3C-SiC (F-43m, cubic), calcium substituting for carbon (Ca_C), q = +3, S = 1/2, Ca relaxed off-site, no electron-phonon scattering, defect density 1e20 cm⁻³ | HSE06 (partly with r²SCAN force constants) + T-matrix and Boltzmann transport (remark: the same calculation in r2SCAN missed its lab check on dopants that give free carriers; the defect's scattering is probably a little low; leaves out scattering by the defect's spin or reorientation; from a small supercell, whose images affect the defect strongly) | average phonon-defect scattering rate at 2 THz due to force-constant changes only 2.2 ns⁻¹ | average phonon-defect scattering rate at 3 THz due to force-constant changes only 330 ns⁻¹ | average phonon-defect scattering rate at 4 THz due to force-constant changes only 32 ns⁻¹ | average phonon-defect scattering rate at 6 THz due to force-constant changes only 120 ns⁻¹ | average phonon-defect scattering rate at 8 THz due to force-constant changes only 210 ns⁻¹ | average phonon-defect scattering rate at 12 THz due to force-constant changes only 190 ns⁻¹
TiO2 glass, one H2O molecule, most favorable site in one cell, center to nearest glass atom 2.18 Å before insertion, shortest contact after insertion 1.60 Å for H–O, no thermal motion | r²SCAN+rVV10 (remark: a learned potential made the glass; for the intact gas, which may also react with the glass) | net AIM charge on the molecule 0.02 e | max. bond length (molecule) 0.994 Å | greatest distance moved by any atom of the glass 0.40 Å | energy cost of deforming the glass 0.75 eV
gas-phase ion-pair formation e⁻ + AlMe(hfac) → Al(hfac)⁻ + CH3⁺ + e⁻, hfac: hexafluoroacetylacetonato | r²SCAN-D4//ωB97X-D3(BJ) (remark: not checked against measurements) | thermochemical threshold Eth(0 K) 10.84 eV
low-density amorphous structure of InGaZnO4 at 4.75 grams per cubic centimetre, Zn atom (neighbours O at 1.88, 1.98, 2.00 and 2.08 Å; nearest metal Ga at 2.87 Å), quenched sample no. 7, free of defects | r²SCAN (remark: not checked against measurements; a learned potential made the glass) | Zn 1s XPS binding energy shift (initial-state approximation) referenced to the mean of all Zn sites in the defect-free film -0.24 eV